DFT results

* cubic barium tin oxide: HSE06@PBE calculated bandgap energy 2.50 eV; vs experiment: band gap 3.1 eV (perovskite)
* MoCr3 [Cmmm, orthorhombic]: PBEsol+SOC calculated bandgap energy 0.00 eV